formula  symmetry  theory  remark  mean distance from Hf to its 4 nearest neighbours [Å]
HfSi₂N₄  No. 6  PBEsol  -  2.007
ordered Hf₁.₅Zr₁.₅SiO₈  No. 22  r2SCAN  doubtful  2.047